First-principles data

Formula  Symmetry  Theory  Result
La2NiPd4As3  P-4m2  DFT (r2SCAN)  resistivity × MFP, worst axis 69.9 ×10⁻¹⁶ Ω m²
CoSeI  Pmmn  r2SCAN+rVV10  resistivity × MFP, worst axis 214 ×10⁻¹⁶ Ω m²; transport spin polarization 55 %
Sr2Mg2Zn3  C2/m  DFT (r2SCAN)  resistivity × MFP, worst axis 26.9 ×10⁻¹⁶ Ω m²
BaGaTeO6  P-31c  DFT (r2SCAN)  resistivity × MFP, worst axis 69.0 ×10⁻¹⁶ Ω m²; transport spin polarization -100 %
La2AgZn5  Cmcm  DFT (r2SCAN)  resistivity × MFP, worst axis 34.1 ×10⁻¹⁶ Ω m²
Ta3NbFe2  P4/mmm  DFT (r2SCAN)  resistivity × MFP, worst axis 47.9 ×10⁻¹⁶ Ω m²
Mg2Ag3Ga  Cmmm  DFT (r2SCAN)  resistivity × MFP, worst axis 15.1 ×10⁻¹⁶ Ω m²
LaCuGaGe2  I-4m2  DFT (r2SCAN)  resistivity × MFP, worst axis 18.3 ×10⁻¹⁶ Ω m²
LaMn5P3  Cmcm  DFT (r2SCAN)  resistivity × MFP, worst axis 66.9 ×10⁻¹⁶ Ω m²
Y3In2Al  Cmmm  DFT (r2SCAN)  resistivity × MFP, worst axis 26.5 ×10⁻¹⁶ Ω m²
La2NiSn3  Cm  DFT (r2SCAN)  resistivity × MFP, worst axis 64.9 ×10⁻¹⁶ Ω m²
Ni3Pd3S8  R-3m  DFT (r2SCAN)  resistivity × MFP, worst axis 24.3 ×10⁻¹⁶ Ω m²; transport spin polarization 38 %